- Al diffusion along the coincidence interface of Cu(111) with N-terminated WC-type TaN(0001), matched at 4:3 surface cells, rotated by 30°, TaN strained by -0.6% and -0.6%: PBEsol (remark: the same calculation in r2SCAN missed its lab check; an idealized interface) energy of Al in the substitutional position above its ground-state configuration there 0.00 eV, energy of the Al_Cu–V_Cu pair relative to the most stable Al state there 0.29 eV
- a-Si<sub>3</sub>N<sub>4</sub> with 4.3 NH<sub>2</sub>/nm² and 4.3 NH/nm², tricarbonyl(trimethylenemethane)ruthenium adsorbed on a full inhibitor layer of 2,2,6,6-tetramethyl-3,5-heptanedione (enol) (bound by Hthd + NH2* → C11H19O2* + NH3; 1.7 per nm²), less one molecule per cell,, 1.16 nm² of surface per supercell: transition-state theory on optB88-vdW//r²SCAN+rVV10 (remark: not checked against measurements; one patch of a glass that a learned potential made; the reference layer relaxed to a lower form; the slab has a lower form; with estimated vibrations) activation energy of non-dissociative desorption at 250 °C (Arrhenius) 0.84 eV, log10(k<sub>des</sub>/s⁻¹) for molecular desorption at 150 °C 7.5, log10(k<sub>des</sub>/s⁻¹) for molecular desorption at 250 °C 9.5, log10(k<sub>des</sub>/s⁻¹) for molecular desorption at 350 °C 10.7